First-principles data

DFT-r2SCAN predicts that Sr2YbSbO6 (space group P21/c) has a net magnetic moment μ of 0.10 Bohr magnetons per atom.

DFT-r2SCAN predicts that BaNiSi3 (space group Cmcm) has a ΔH_f of -0.38 eV atom⁻¹.

DFT-r2SCAN predicts that CoInCr₄Se₈ (space group F4̄3m) has a net magnetic moment μ of 0.71 Bohr magnetons per atom.

DFT-r2SCAN gives Ag3Sn4 (space group C2/m) a bandwidth of hyperbolic dispersion of 0.00 eV and an interband ε_2 averaged over 800–2500 nm of 65.